{"compound": "NiPtZr2", "space_group": "No. 11", "method": "r²SCAN", "⟨d_NN⟩ (Zr site, 7-fold coordination) [Å]": 2.780}
{"compound": "baddeleyite (zirconia)", "method": "r²SCAN", "⟨d_NN⟩ (Zr site, 7-fold coordination) [Å]": 2.163}